an isolated pair of neutral B and Ge atoms, lowest electronic state found, relative to the separate atoms | scalar-relativistic Hartree-Fock (remark: not checked against measurements) | interaction potential at an internuclear distance of 1.4 Å: 4.424 eV | interaction potential at an internuclear distance of 1.5 Å: 1.609 eV | interaction potential at an internuclear distance of 1.6 Å: -0.168 eV
aqueous reaction H15FSi10 (SMILES F[SiH]1[SiH]2[SiH2][SiH]3[SiH2][SiH]([SiH2]2)[SiH2][SiH]1[SiH2]3) + H2O2 → H15FOSi10 (SMILES F[SiH]1O[SiH]2[SiH2][SiH]3[SiH2][SiH]([SiH2]2)[SiH2][SiH]1[SiH2]3) + H2O, 1 mol dm⁻³ in pure water, undissociated forms, no explicit solvent | LC-ωPBE-D3(BJ)/SMD//B3LYP-D4 (remark: checked against only a few measurements) | ΔG_rxn at 25 °C: -488.8 kJ/mol
gas-phase dissociative electron attachment e⁻ + C5Me5 → C10H14 (SMILES C=C1C(C)=C(C)C(C)=C1C) + H⁻, parent molecule: pentamethylcyclopentadienyl radical | CCSD(T)//ωB97X-D3(BJ) (remark: not checked against measurements) | thermodynamic threshold energy at 0 K: 1.35 eV
cubic zinc telluride, As_{Te} center | DD-RSH-CAM (remark: this charge state isn't settled) | d_min(As–Zn), q = 0: 2.40 Å | As displacement from the ideal lattice site, charge state 0: 0.03 Å
adatom of Se on the Se face on free-standing monolayer WSSe (Janus 2H) | rev-vdW-DF2 (remark: not checked against measurements) | formation energy in the neutral charge state (μ_Se from bulk Se): 1.46 eV
tetragonal CdHf (P4/nmm, tetragonal), after r2SCAN structural relaxation | r2SCAN meta-GGA | ⟨v_F⟩: 6.76 ×10⁵ m/s
non-crystalline SiO2 with 4.1 surface OH groups per square nanometer, bis(cyclopentadienyl)dimethylhafnium adsorbed on a full inhibitor layer of acetic acid (bound by AcOH + OH* → C2H3O2* + H2O; 3.4 per nm²), surface cell area 1.45 nm² | transition-state theory on HSE06-D3(BJ)//r2SCAN+rVV10 (remark: not checked against measurements; one patch of a glass that a learned potential made; the slab has a lower form; with estimated vibrations) | Arrhenius parameter E_a of molecular desorption at 250 °C: 0.69 eV | log10 of the rate coefficient for molecular desorption in s⁻¹ at 150 °C: 9.6 | log10 of the rate coefficient for molecular desorption in s⁻¹ at 250 °C: 11.2 | log10 of the rate coefficient for molecular desorption in s⁻¹ at 350 °C: 12.2
Cu(111) (clean surface), N atom (in C2H6N; bonded to 2 C, and to 2 Cu of the surface) of the adsorbed product of the step SiMe3* → SiMe2* + Me* (earlier: SiMe3(NMe2) dissociates at its bond to NMe2), θ = 1.14 nm⁻² | PBEsol ΔSCF on r2SCAN+rVV10 geometries (remark: not checked against measurements; the product may have lower forms) | N 1s core-level shift vs. N bound to 2 C and Si in gas-phase DMATMS after adding the work function of the adsorbate-free surface: -1.05 eV
monoclinic iridium ditelluride (C2/m, monoclinic), r2SCAN-relaxed structure, b < c < a | DFT (PBEsol) | ⟨v_F⟩: 5.02 ×10⁵ m/s
gaseous Htfac, name: trifluoroacetylacetone (enol) | PBE0-D3(BJ)//ωB97X-D3(BJ) (remark: not checked against measurements) | ionization energy (adiabatic, cation rearranged): 9.27 eV | vertical first electron affinity: 0.33 eV | anion vertical detachment energy: 1.28 eV
rock salt titanium nitride (Fm-3m, cubic), Mn_{Ti} center | RPBE (remark: not checked against measurements) | relaxation volume: 0.7 Å³ | local magnetic moment on the solute atom: 3.6 Bohr magnetons | difference in total spin moment between the defective and perfect supercells, M(defect) − M(perfect): 3.9 Bohr magnetons | slope of the defect formation energy versus biaxial strain in the (001) plane (tensile positive): -18 meV/% | strain derivative of the defect formation energy under uniaxial tension along [100]: -7 meV/%
orthorhombic AuBa (Pnma, orthorhombic), r2SCAN-relaxed structure, b < c < a | PBEsol + Boltzmann transport with a constant mean free path (remark: the same calculation in r2SCAN missed its lab check; the mean Hall coefficient's sign depends on the scattering that is assumed) | low-field ordinary Hall constant at 295 K for a field applied along the a direction (positive if hole-like): -2.26 ×10⁻¹⁰ m³/C | 295 K ordinary Hall coeff. (low field, B along b, − for electrons, + for holes): -3.93 ×10⁻¹⁰ m³/C | low-field ordinary Hall coeff. (295 K, B ∥ c, n-type negative): 2.16 ×10⁻¹⁰ m³/C | 295 K ordinary Hall coeff. (low field, avg. over directions, − for electrons, + for holes): -1.34 ×10⁻¹⁰ m³/C